1. N on Ge's site with added H near the interface of pseudomorphic Si0.5Ge0.5 on Si(001), 3.1 Å deep in Si<sub>0.5</sub>Ge<sub>0.5</sub>, measured from interface 1: r2SCAN (remark: one site in one model; not checked against measurements) binding energy (positive if bound) relative to interstitial H 8.1 Å into the Si<sub>0.5</sub>Ge<sub>0.5</sub>, Fermi level at the CBM of Si<sub>0.5</sub>Ge<sub>0.5</sub> 1.38 eV